Within TASK, Al2B2N3As (R3m) (on the lattice of Ga2B2N3As) is found to have an electronic DOS in a window of about ±0.2 eV centered on the Fermi energy of 0.043 states/eV per atom.
SrAgAs (P-6m2) was studied in DFT-LDA, where its electronic DOS in a window of about ±0.2 eV centered on the Fermi energy equals 0.200 states/eV per atom and its average v_F equals 3.771 10⁵ m/s.